transition-state theory on rev-vdW-DF2//r2SCAN+rVV10 (no better than guessing on published processes) gives the initial uptake of bis(ethylbenzene)molybdenum with no inhibitor on bare molybdenum (110) vs. F- and NH-terminated amorphous Si₃N₄ (4.3 F and 4.3 NH per nm²) (precursor at 10 Pa) (remark: this method missed its lab check on sticking probabilities; first steps on ideal surfaces, not a film's selectivity; one patch of a glass that a learned potential made; the slab has a lower form; this approach missed its lab check on selectivity; uptake on Mo(110) may be too high; uptake on fluorinated Si3N4 is rough) a log10 of the uptake rate on Mo(110) over that on fluorinated Si3N4 (150 °C) of 21.9, a log10 of the uptake rate on Mo(110) over that on fluorinated Si3N4 (250 °C) of 19.1 and a log10 of the uptake rate on Mo(110) over that on fluorinated Si3N4 (350 °C) of 17.1.